Calculated properties

Calculations on Zn3SnHg2S6 in P1 (-2.4% uniaxial strain along [100]) with EV93 yield a calculated band gap of 0.85 eV.

Calculations on triclinic C₁₇H₁₅NO₄ in P1, no. 1 with DFT (LDA) yield a calculated band gap of 2.35 eV.

Calculations on monoclinic CuSn₂Sb₃ in Cm, no. 8 (+1% biaxial strain in the (001) plane) with hybrid DFT (HSE06) yield a calculated band gap of 0.00 eV.

Calculations on tetragonal WSn₂O₆ in P4₂/mnm, no. 136 with DFT (LDA) yield a calculated band gap of 0.00 eV.

With AM05, we obtain for monoclinic Ga₂Al₄N₃P₃ in Cm, no. 8 a calculated band gap of 0.18 eV.

With HSE03, we obtain for orthorhombic Mn₅Al₆ in Immm, no. 71 a calculated band gap of 0.00 eV.

Calculations on Ba3Bi4O9 in R32 with mBEEF yield a calculated band gap of 1.84 eV.

With HSE06+D3, we obtain for C2H6Cl2SSe in P21 a calculated band gap of 3.94 eV.

Calculations on monoclinic W₂SnS₅Te in Cm, no. 8 with HSE06+D3 yield a calculated band gap of 0.83 eV.

Calculations on monoclinic ordered InSe₁.₂₅S₀.₇₅ in Cm, no. 8 (Cm order with 33% unlike pairs) with DFT (r2SCAN) yield a calculated band gap of 0.58 eV.

With PBEsol+D3(BJ), we obtain for BaSrAl4S8 in C222 (-1% biaxial strain in the (100) plane) a calculated band gap of 3.81 eV.

Calculations on orthorhombic CaCuO₂ in Cmmm, no. 65 (+1.5% uniaxial strain along [001]) with r2SCAN+D3(BJ) yield a calculated band gap of 0.00 eV. Measurements on unstrained CaCuO2 (P4/mmm) find a band gap of 1.5 eV.